Calculated properties

- cubic indium(III) oxide, Be at the In position (BeIn), charge 0, spin 1/2, on the In site with 6 O at a mean 2.19 Å, about C1 symmetry, nucleus: In with 6 O at 2.14 to 2.28 Å, 2.25 Å from the atom with the most spin: DD-PBE0 on HSE06 geometries (remark: a lower, rearranged state exists) quadrupole coupling eQVzz/h of ¹¹⁵In 176 MHz, net spin on the atom (in its Voronoi cell) -0.005 electrons
- InGaZnO4 [P2/m], N on O's site next to N on O's site, Ga and Zn ordered in rows, charge -1, spin 1/2, on the O site with 2 Ga and 2 Zn at a mean 2.03 Å and the O site with 2 Ga and 2 Zn at a mean 2.03 Å, about C1 symmetry, nucleus: In with 6 O at 2.15 to 2.22 Å, 3.23 Å from the atom with the most spin: HSE06 quadrupole coupling eQVzz/h of ¹¹⁵In 153 MHz, field-gradient asymmetry η 0.78, net spin on the atom (in its Voronoi cell) -0.001 electrons, net s spin on the atom (in its PAW sphere) -0.001 electrons, net p spin on the atom (in its PAW sphere) -0.001 electrons